Calculated properties

[r2SCAN] tungsten manganese boride (WMnB) (Pmma, No. 51): bulk modulus K = 273 GPa
[r2SCAN] BaSc2O4 (Fd-3m): bulk modulus K = 130 GPa
[r2SCAN+U+rVV10] C₄H₂₀Cl₄CoN₂O₄ (P1̄, No. 2): bulk modulus K = 19 GPa
[r2SCAN+rVV10] C₉H₁₂O₅ (P1̄, No. 2): bulk modulus K = 15 GPa
[r2SCAN] Ti₂AuAl₂ intermetallic (P4/mbm, No. 127): bulk modulus K = 127 GPa
[r2SCAN] barium indium silicide (BaInSi) (Imma, No. 74): bulk modulus K = 43 GPa
[r2SCAN+rVV10] C₄H₈F₂O₆Pb₂S₂ (C2/c, No. 15): bulk modulus K = 41 GPa
[r2SCAN+rVV10] Ba₂GaSiP (P2₁/m, No. 11): bulk modulus K = 34 GPa
[r2SCAN] yttrium gallium silicide (YGaSi) (I4₁md, No. 109): bulk modulus K = 94 GPa
[r2SCAN] praseodymium nickel phosphide (PrNi₂P₂) (I4/mmm, No. 139): bulk modulus K = 130 GPa
[r2SCAN] LaPd₃Al₂ intermetallic (P6/mmm, No. 191): bulk modulus K = 124 GPa
[r2SCAN] BaRhAsF (P4/nmm, No. 129): bulk modulus K = 72 GPa
[r2SCAN] SrGa₂(SeO₃)₄ (P1̄, No. 2): bulk modulus K = 61 GPa
[r2SCAN] V₅GeB₂ (I4/mcm, No. 140): bulk modulus K = 230 GPa
[r2SCAN+rVV10] Fr₂PbBr₂Cl₂ (I4/mmm, No. 139): bulk modulus K = 19 GPa
[r2SCAN] Ag₂HfIn intermetallic (Fm3̄m, No. 225): bulk modulus K = 120 GPa